Computed values

Compound & Symmetry & Case & Method & Remark & net magnetization [μB per atom] \\
\hline
BaSr2FeO5 & - & (010) film, about 12 Å thick (on the ordered crystal's own axes), with S for the outermost O & vdW-DF-cx & - & 0.44 \\
Fe$_2$RuSn$_3$ & Imma & - & r²SCAN & - & 0.82 \\
AgCuF$_3$ (100) & Pnma & 11.1 Å thick film & HSE06 & doubtful & 0.20 \\
CuC$_4$N$_2$H$_4$Cl$_2$ & C2/m & - & r²SCAN+D3(BJ) & - & 0.08 \\
Co$_5$Pt$_6$Ni (001) & Immm & 11.3 Å thick film & r²SCAN & - & 1.14 \\
La$_2$Mn$_2$CGe$_2$ (010) & C2/m & 10.2 Å thick film & PBEsol & doubtful & 0.31 \\
CuSO$_4$ & P2$_1$/m & - & r²SCAN+D3(BJ) & not the ground state & 0.17 \\
CoNi$_4$Cu$_2$ & C2/m & - & r²SCAN & - & 0.62 \\